Computed values

Q: What does r²SCAN give for Nd5Ge3C [P63/mcm]?
A: The axial strain εa (%) at a volume strain of 1% is 0.28 and the per cent change in c-axis length for a unit-cell volume change of 1 per cent is 0.44.

Q: What does r²SCAN+U give for β-FeLiPO4?
A: The axial strain εa (%) at a volume strain of 1% is 0.34, the per cent change in b-axis length for a unit-cell volume change of 1 per cent is 0.23 and the per cent change in c-axis length for a unit-cell volume change of 1 per cent is 0.43.

Q: What does r²SCAN+rVV10 give for hydrohalite (NaCl·2H2O)?
A: The axial strain εa (%) at a volume strain of 1% is 0.43, the per cent change in b-axis length for a unit-cell volume change of 1 per cent is 0.30 and the per cent change in c-axis length for a unit-cell volume change of 1 per cent is 0.38.

Task: estimate the r²SCAN+rVV10 result for alpha-SnO.
Answer: axial strain εa (%) at a volume strain of 1% 0.11 and per cent change in c-axis length for a unit-cell volume change of 1 per cent 0.77

Task: estimate the r²SCAN result for orthorhombic MnSb2S4.
Answer: axial strain εa (%) at a volume strain of 1% 0.37, per cent change in b-axis length for a unit-cell volume change of 1 per cent 0.04 and per cent change in c-axis length for a unit-cell volume change of 1 per cent 0.59

Task: estimate the r²SCAN result for Cu4Zr3Si2 [P-62m].
Answer: axial strain εa (%) at a volume strain of 1% 0.36 and per cent change in c-axis length for a unit-cell volume change of 1 per cent 0.28

Task: estimate the r²SCAN result for WC-type RuB.
Answer: axial strain εa (%) at a volume strain of 1% 0.37 and per cent change in c-axis length for a unit-cell volume change of 1 per cent 0.26

Task: estimate the r²SCAN result for Bi2O5S [P1].
Answer: axial strain εa (%) at a volume strain of 1% 0.33, per cent change in b-axis length for a unit-cell volume change of 1 per cent 0.36 and per cent change in c-axis length for a unit-cell volume change of 1 per cent 0.24

Task: estimate the r²SCAN result for Rh6Sn4B [P63/mmc].
Answer: axial strain εa (%) at a volume strain of 1% 0.32 and per cent change in c-axis length for a unit-cell volume change of 1 per cent 0.36

Task: estimate the r²SCAN result for Sr3BiO6 [R-3].
Answer: axial strain εa (%) at a volume strain of 1% 0.29 and per cent change in c-axis length for a unit-cell volume change of 1 per cent 0.41

Task: estimate the r²SCAN result for chalcopyrite ZnSiAs2 [I-42d].
Answer: axial strain εa (%) at a volume strain of 1% 0.34 and per cent change in c-axis length for a unit-cell volume change of 1 per cent 0.32

Q: What does r²SCAN give for Cu2HgSnSe2S2 [Fmm2]?
A: The axial strain εa (%) at a volume strain of 1% is 0.36, the per cent change in b-axis length for a unit-cell volume change of 1 per cent is 0.31 and the per cent change in c-axis length for a unit-cell volume change of 1 per cent is 0.33.